Compound & Space group & Method & Result & experiment \\
\hline
CaTiF$_5$ & C2/c & r2SCAN+U & mean phonon frequency ⟨ω⟩ for Ca atoms 227 cm⁻¹; mean phonon frequency ⟨ω⟩ for Ti atoms 324 cm⁻¹; mean phonon frequency ⟨ω⟩ for F atoms 271 cm⁻¹ & - \\
Mg$_2$ZnAs$_2$ & P3m1 & r2SCAN & mean phonon frequency ⟨ω⟩ for Mg atoms 210 cm⁻¹; mean phonon frequency ⟨ω⟩ for Zn atoms 125 cm⁻¹; mean phonon frequency ⟨ω⟩ for As atoms 149 cm⁻¹ & - \\
SrNi$_3$(CO$_3$)$_4$ & R32 & r2SCAN+U & mean phonon frequency ⟨ω⟩ for Sr atoms 147 cm⁻¹; mean phonon frequency ⟨ω⟩ for Ni atoms 212 cm⁻¹; mean phonon frequency ⟨ω⟩ for C atoms 1013 cm⁻¹; mean phonon frequency ⟨ω⟩ for O atoms 531 cm⁻¹ & - \\
Zr$_6$CoAs$_2$ & P-62m & r2SCAN & mean phonon frequency ⟨ω⟩ for Zr atoms 158 cm⁻¹; mean phonon frequency ⟨ω⟩ for Co atoms 162 cm⁻¹; mean phonon frequency ⟨ω⟩ for As atoms 171 cm⁻¹ & - \\
Fr2Ti2O5 & C2/m & r2SCAN+U & mean phonon frequency ⟨ω⟩ for Fr atoms 56 cm⁻¹; mean phonon frequency ⟨ω⟩ for Ti atoms 351 cm⁻¹; mean phonon frequency ⟨ω⟩ for O atoms 395 cm⁻¹ & - \\
Rb$_2$UO$_2$Cl$_4$·2H$_2$O & P-1 & r2SCAN & mean phonon frequency ⟨ω⟩ for Rb atoms 70 cm⁻¹; mean phonon frequency ⟨ω⟩ for U atoms 128 cm⁻¹; mean phonon frequency ⟨ω⟩ for O atoms 368 cm⁻¹; mean phonon frequency ⟨ω⟩ for H atoms 1628 cm⁻¹; mean phonon frequency ⟨ω⟩ for Cl atoms 138 cm⁻¹ & - \\
CsZnH$_3$ & P2$_1$/c & r2SCAN & mean phonon frequency ⟨ω⟩ for Cs atoms 50 cm⁻¹; mean phonon frequency ⟨ω⟩ for Zn atoms 121 cm⁻¹; mean phonon frequency ⟨ω⟩ for H atoms 926 cm⁻¹ & - \\
Ti$_4$C$_3$N & R-3m & r2SCAN & mean phonon frequency ⟨ω⟩ for Ti atoms 296 cm⁻¹; mean phonon frequency ⟨ω⟩ for C atoms 608 cm⁻¹; mean phonon frequency ⟨ω⟩ for N atoms 498 cm⁻¹ & - \\
MnGeTeO$_6$ & P312 & r2SCAN+U & mean phonon frequency ⟨ω⟩ for Mn atoms 165 cm⁻¹; mean phonon frequency ⟨ω⟩ for Ge atoms 282 cm⁻¹; mean phonon frequency ⟨ω⟩ for Te atoms 261 cm⁻¹; mean phonon frequency ⟨ω⟩ for O atoms 491 cm⁻¹ & - \\
AgIn3Sb2Te2 & P-4m2 & r2SCAN+rVV10 & phonon band center 110 cm⁻¹; first-moment Debye temperature 211 K; maximum phonon gap width Δω$_{max}$ 0 cm⁻¹; zero-point vibrational energy 20.4 meV/atom; c$_v$ at 298 K 0.204 J/g·K & - \\
defect chalcopyrite CdGa$_2$S$_4$ & - & r2SCAN & mean phonon frequency ⟨ω⟩ for Cd atoms 99 cm⁻¹; mean phonon frequency ⟨ω⟩ for Ga atoms 183 cm⁻¹; mean phonon frequency ⟨ω⟩ for S atoms 261 cm⁻¹ & - \\
LaYCu$_2$O$_2$Se$_2$ & P4mm & r2SCAN & mean phonon frequency ⟨ω⟩ for La atoms 138 cm⁻¹; mean phonon frequency ⟨ω⟩ for Y atoms 167 cm⁻¹; mean phonon frequency ⟨ω⟩ for Cu atoms 89 cm⁻¹; mean phonon frequency ⟨ω⟩ for O atoms 401 cm⁻¹; mean phonon frequency ⟨ω⟩ for Se atoms 139 cm⁻¹ & - \\
LiNb$_2$O$_5$ & Cmcm & r2SCAN & mean phonon frequency ⟨ω⟩ for Li atoms 307 cm⁻¹; mean phonon frequency ⟨ω⟩ for Nb atoms 246 cm⁻¹; mean phonon frequency ⟨ω⟩ for O atoms 421 cm⁻¹ & - \\
BiSbTe$_2$S & R3m & r2SCAN+rVV10 & mean phonon frequency ⟨ω⟩ for Bi atoms 74 cm⁻¹; mean phonon frequency ⟨ω⟩ for Sb atoms 92 cm⁻¹; mean phonon frequency ⟨ω⟩ for Te atoms 97 cm⁻¹; mean phonon frequency ⟨ω⟩ for S atoms 159 cm⁻¹ & - \\
EuI$_2$ & Pbca & r2SCAN+rVV10 & mean phonon frequency ⟨ω⟩ for Eu atoms 74 cm⁻¹; mean phonon frequency ⟨ω⟩ for I atoms 73 cm⁻¹ & - \\
CuCoO$_3$ & R-3 & r2SCAN+U & mean phonon frequency ⟨ω⟩ for Cu atoms 255 cm⁻¹; mean phonon frequency ⟨ω⟩ for Co atoms 337 cm⁻¹; mean phonon frequency ⟨ω⟩ for O atoms 501 cm⁻¹ & - \\
wurtzite AlP & - & r2SCAN & mean phonon frequency ⟨ω⟩ for Al atoms 310 cm⁻¹; mean phonon frequency ⟨ω⟩ for P atoms 305 cm⁻¹ & - \\
SrCaMgAsP & Cmc2$_1$ & r2SCAN+rVV10 & mean phonon frequency ⟨ω⟩ for Sr atoms 104 cm⁻¹; mean phonon frequency ⟨ω⟩ for Ca atoms 185 cm⁻¹; mean phonon frequency ⟨ω⟩ for Mg atoms 252 cm⁻¹; mean phonon frequency ⟨ω⟩ for As atoms 139 cm⁻¹; mean phonon frequency ⟨ω⟩ for P atoms 227 cm⁻¹ & - \\
zinc-blende InAs & F-43m & r2SCAN+rVV10 & phonon band center 147 cm⁻¹; first-moment Debye temperature 282 K; maximum phonon gap width Δω$_{max}$ 14 cm⁻¹; zero-point vibrational energy 27.3 meV/atom; c$_v$ at 298 K 0.250 J/g·K & Debye temperature 262 K \\
BaAsF & Cmcm & r2SCAN+rVV10 & mean phonon frequency ⟨ω⟩ for Ba atoms 98 cm⁻¹; mean phonon frequency ⟨ω⟩ for As atoms 121 cm⁻¹; mean phonon frequency ⟨ω⟩ for F atoms 224 cm⁻¹ & - \\
Ca2Hf7O16 & R-3 & r2SCAN & mean phonon frequency ⟨ω⟩ for Ca atoms 192 cm⁻¹; mean phonon frequency ⟨ω⟩ for Hf atoms 164 cm⁻¹; mean phonon frequency ⟨ω⟩ for O atoms 451 cm⁻¹ & - \\
Mn4P6ON12 & I-43m & r2SCAN & mean phonon frequency ⟨ω⟩ for Mn atoms 184 cm⁻¹; mean phonon frequency ⟨ω⟩ for P atoms 587 cm⁻¹; mean phonon frequency ⟨ω⟩ for O atoms 375 cm⁻¹; mean phonon frequency ⟨ω⟩ for N atoms 665 cm⁻¹ & - \\
KCrSnS$_4$ & Pm & r2SCAN & mean phonon frequency ⟨ω⟩ for K atoms 104 cm⁻¹; mean phonon frequency ⟨ω⟩ for Cr atoms 229 cm⁻¹; mean phonon frequency ⟨ω⟩ for Sn atoms 141 cm⁻¹; mean phonon frequency ⟨ω⟩ for S atoms 247 cm⁻¹ & - \\
CaYAgSe$_3$ & P2$_1$/m & r2SCAN & mean phonon frequency ⟨ω⟩ for Ag atoms 94 cm⁻¹; mean phonon frequency ⟨ω⟩ for Ca atoms 135 cm⁻¹; mean phonon frequency ⟨ω⟩ for Y atoms 140 cm⁻¹; mean phonon frequency ⟨ω⟩ for Se atoms 132 cm⁻¹ & - \\